Computed values

When an O atom (bonded to 2 Ga and 1 Zn; 3.09 Å from the defect) at an O vacancy holding one H (charge -1; as H on metal; the missing O was bonded to 1 In, 1 Ga and 2 Zn; nearest metals Ga at 1.9 Å, Zn at 2.0 Å, In at 2.2 Å, Zn at 2.7 Å and Ga at 3.5 Å) in amorphous InGaZnO4 of low density (5.53 g/cm³) is calculated with LAK on r2SCAN geometries (remark: such values missed their lab check; a learned potential made the glass; it may ionize in a larger cell; metals trap two of the electrons, and in HSE06 such forms are almost never as stable as charge +1), the ¹⁷O QCC (C_Q) is 4.70 MHz.